At the MS0 level, Fe$_2$Co$_3$PtNi$_2$ (Cmmm, No. 65) shows a magnetic moment of 1.6 μ_B/atom.

At the DFT (LDA) level, MnPtCoGe (F-43m) shows a magnetic moment of 1.2 μ_B/atom.